tetragonal PtFe4 (I4/m) was studied in r²SCAN, where its shear modulus equals 86 GPa and its E-modulus equals 224 GPa.
Within r²SCAN, tetragonal MgCu2GeSe4 (I-4) is found to have a theoretical density of 4.96 g/cm³, an E_compound − E_competing phases of 24 meV/atom and a cohesive energy Ec of 3.51 eV/atom.
Within r²SCAN, orthorhombic Fe4MnGe(100) surface (Cmmm) is found to have a work function φ of 4.60 eV.
Within r²SCAN, the (01-13) surface of Li3LaP2 (P-3m1) is found to have a surface energy σ of 0.77 J m⁻².
Within r²SCAN, hexagonal V2GeC(10-12) surface (P6_3/mmc) is found to have a surface energy σ of 2.11 J m⁻².
Within r²SCAN, hexagonal CdPdGd (P-62m) is found to have a formation energy of -0.69 eV/atom.
orthorhombic Au2Sr(011) surface (Imma) was studied in RPBE (remark: relaxed again into space group P6/mmm, with a volume 14% larger than its try's), where its O adsorption energy (RPBE) equals 0.43 eV.
Within r²SCAN, cubic Ga3Ti (Pm-3m) is found to have a formation energy of -0.33 eV/atom.